Simulation summary

[r²SCAN+rVV10] bare Ru(0001), tris(acetylacetonato)ruthenium adsorbed on a full inhibitor layer of bis(dimethylamino)dimethylsilane (bound by SiMe2(NMe2)2 → SiC6H17N2* + ½ H2; 1.9 per nm²), 1.57 nm² cell: closest H···Ru contact, H of the molecule to Ru of the surface = 2.77 Å, vertical distance of the precursor's Ru above the undisturbed layer's highest heavy atom = 1.7 Å, net charge of the adsorbed molecule by Bader charge analysis = -0.31 e